- Zr3Si3N8 (R3), neutral N vacancy (next to 1 Si), 28-atom cell: PBE net spin magnetization integrated over the cell 1 μB, largest local magnetic moment (spin contribution) 0.311 μB
- In2Al5Ga3Sb10 (Pm, monoclinic): r²SCAN theoretical bandgap energy 0.54 eV
- InAuSb2 (P3m1, trigonal), substitutional gallium impurity at the gold site (Ga_Au), 1 in 9: PBEsol near-Fermi-level density of states (DOS, window half-width ≈ 0.4 eV) 0.541 states/eV per atom
- B-Ta2O5, neutral oxygen vacancy defect (Vac_O) (site 2 of 3), 28-atom cell: LDA net spin magnetization integrated over the cell 0.000 μB, largest local magnetic moment (spin contribution) 0.000 μB
- Co4AlSiO8 (I-4m2, tetragonal): PBE near-Fermi-level density of states (DOS, window half-width ≈ 0.4 eV) 0.587 states/eV per atom, spin polarization ratio near the Fermi energy -88.40 %, largest local magnetic moment (spin contribution) 2.614 μB
- (100) In3Al2As2Sb3 surface (Imm2, orthorhombic), 6.7 Å film: PBE+D3(BJ) ionization potential (IP) 4.73 eV
- (11-20) In2PSb surface (P3m1, trigonal), 4.4 Å film: PBE EA 3.58 eV
- Al5GaSe6, free-standing 2D crystal: PET-MAD-S 1.6 (machine-learned potential) average in-plane Young's modulus of the sheet 75.17 N/m
- SrSc2HfGe2 (I4mm), neutral Ge vacancy (9-fold site), 30-atom cell, from the pure elements: PET-OMat-S (machine-learned potential) formation enthalpy 2.96 eV
- (11-20) PbCdTe2 surface (R-3m, rhombohedral), 8.7 Å film: LDA γ_surf 0.38 J m-2
- In4Ga3As4Sb3 (P1), neutral Ga vacancy (site 2 of 3), 28-atom cell, from the pure elements: MACE-MPA-0 (machine-learned potential) formation enthalpy 1.56 eV
- Cd2ZnCl6 (C2/m, monoclinic): PBE+D3(BJ) unit-cell parameter a 6.508 Å, b-axis lattice constant 11.28 Å, length of lattice vector c 6.213 Å, density ρ 3.906 g/cm^3, mean NN distance 2.522 Å, β (conventional cell) 110.4 degrees
- Au (I4/mmm, tetragonal): WC+SOC theoretical bandgap energy 0.00 eV; vs measured: Au (phase not stated): band gap = 0 eV (a metal, no gap)
- NaKCl2 (P4/mmm, tetragonal): MACE-MPA-0 (machine-learned potential) atomic volume 28.6 Å^3/atom
- GePb3C3Sn (Cm, monoclinic): PBEsol density ρ 8.648 g/cm^3, mean NN distance 2.284 Å, unit-cell parameter a 7.793 Å, b-axis lattice constant 7.734 Å, length of lattice vector c 6.635 Å, β (conventional cell) 125.4 degrees
- (001) TiN surface, 4.2 Å film: PBE γ_surf 1.32 J m-2